4H-SiC, Ga(Si)-S(C) associate, 4H, q = 0, Cs symmetry by r2SCAN meta-GGA => ⟨d(S–Si)⟩ (defect S, 2 neighbors, 96-site cell, 1 k-point) 2.155 Å, net spin magnetic moment 1 Bohr magnetons
diamond cubic Si [Fd-3m, #227], Pt(Si)-S(Si) associate, C1-symmetric defect with net charge -2 by r2SCAN meta-GGA => ⟨d(S–Si)⟩ (defect S, 2 neighbors, 64-site cell, 1 k-point) 2.110 Å, net spin magnetic moment 0 Bohr magnetons